First-principles data

compound & space group & case & theory & remark & result \\
\hline
TaMoS4 & #1 & point defect V_Ta^×, 36 atoms per supercell & HSEsol & - & near-Fermi-level density of states (DOS, window half-width ≈ 0.4 eV) 0.349 states/eV per atom \\
YScInN3 & Pmmn & Pb substituting for In, 1 in 8 & SCAN+rVV10 & - & calculated widest band gap in the vicinity of the Fermi level 0.876 eV; calculated gap between the highest occupied and lowest unoccupied levels 0.000 eV \\
CdZn5S4Te2 & #156 & point defect V_S^× (site 2 of 4), 36 atoms per supercell & HSE & - & calculated widest band gap in the vicinity of the Fermi level 0.963 eV; calculated gap between the highest occupied and lowest unoccupied levels 0.963 eV \\
Sn2PtS3Se3 & #156 & point defect Ga_Sn (site 1 of 2), dopant: Ga, 25% & PBEsol+D3(BJ) & doubtful: it relaxed to a cell whose proportions differ from the given one's by over 8% & net spin magnetic moment per cell 0.000 μ_B; largest single-site spin moment (m_max) 0.000 μ_B \\